compound	method	remark	thermochemical reaction threshold ΔE(0 K) [eV]
gas-phase dissociative ionization e⁻ + AlMe(SiMe3) → Al(SiMe3) + CH3⁺ + 2 e⁻	r2SCAN-D4//ωB97X-D3(BJ)	not checked against measurements	12.51
gas-phase dissociative ionization e⁻ + ReO3Me → ReO2Me + O⁺ + 2 e⁻	PBE0-D3(BJ)//ωB97X-D3(BJ)	not checked against measurements	20.37
ion-pair production in the gas phase (e + BiBr2 → BiBr⁺ + Br⁻ + e)	PBE0-D3(BJ)//ωB97X-D3(BJ)	not checked against measurements	7.12
the gas-phase dissociative electron attachment e⁻ + RuH2Cl2 → RuH2Cl + Cl⁻	CCSD(T)//ωB97X-D3(BJ)	not checked against measurements; a species has a lower, rearranged form	0.26
the gas-phase dissociative ionization e⁻ + GaH2(SiMe3) → GaH(SiMe3) + H⁺ + 2 e⁻	CCSD(T)//ωB97X-D3(BJ)	not checked against measurements	16.92
gas-phase dissociative ionization e⁻ + SiMe3(CH2Ph) → SiMe3 + CH2Ph⁺ + 2 e⁻	PBE0-D3(BJ)//ωB97X-D3(BJ)	not checked against measurements	10.55
the gas-phase ion-pair formation e⁻ + CH2FI → CH2F⁺ + I⁻ + e⁻	ωB97M-V//ωB97X-D3(BJ)	not checked against measurements	8.22
dissociative (e,2e) reaction of gas-phase TaOI2 leading to neutral TaI2 and the O⁺ ion	PBE0-D3(BJ)//ωB97X-D3(BJ)	not checked against measurements; a ground state's spin is unsure	21.78